With r²SCAN, we obtain for In₂Sc₄Zr [#2] a field gradient Vzz (Zr) of 4.52 ×10²¹ V/m², a field gradient's asymmetry (Zr) of 0.52, a quadrupole coupling size (Zr) of 19.2 MHz and a highest NQR line (Zr) of 5.51 MHz.
With r2SCAN+rVV10, we obtain for C15H9I2N [P-1] a distance to the next valence band of 0.00 eV.
With r²SCAN, we obtain for Ag₃Zn₂ [#12] an electrons per atom (filled shells, Ag 4d) of 9.9, a band centre from the Fermi level (filled shells, Ag 4d) of -5.21 eV, an electrons per atom (filled shells, Zn 3d) of 10 and a band centre from the Fermi level (filled shells, Zn 3d) of -7.77 eV.
With r²SCAN, we obtain for Cl₆RbTc [#166] a Curie temperature of 192 K, a mean field temperature of 264 K, a Curie Weiss temperature of 264 K and a magnon bandwidth of 135 meV.
Calculations on Fe3ZnSb12 [R-3] with r²SCAN yield a nearest neighbours (Fe–Sb) of 2.54 Å and a nearest neighbours (Zn–Sb) of 2.75 Å.
Calculations on Cs2K2OsO4 [C2/m] with r²SCAN yield a formation energy of -1.4 eV per atom.
With r²SCAN, we obtain for Bi₂O₆ScSr [#146] an electrons per atom (filled shells, Bi 6s) of 1.6, a band centre from the Fermi level (filled shells, Bi 6s) of -8.94 eV, an electrons per atom (filled shells, Bi 6p) of 1.3, a band centre from the Fermi level (filled shells, Bi 6p) of -4.47 eV, an electrons per atom (filled shells, Sc 3d) of 1.2 and a band centre from the Fermi level (filled shells, Sc 3d) of -3.33 eV.
Calculations on AgCl₈Na₃Tl₃ [#12] with r2SCAN+rVV10 yield a largest spin moment within a sphere of 0.39 μB.